DFT results

compound; symmetry; system; method; result
Cd2Zn4S3Te3; #156; -; PBEsol; "c44 16.04 GPa; Poisson's ratio ν_H in the Hill approximation 0.337; polycrystalline longitudinal sound velocity 3.937 km s⁻¹; v_t (polycrystal) 1.953 km s⁻¹; Debye characteristic temperature from elastic data 222.4 K"
Ag4CaSb2; #166; -; r2SCAN+D3(BJ); N(E) within ~0.2 eV of E_F 0.137 states/eV per atom
Nb5Pd; #65; -2% biaxial strain in the (010) plane; r²SCAN; volume 17.1 Å³/atom
ZrW2MoSi8; #47; -; PBEsol; volume 14.0 Å³/atom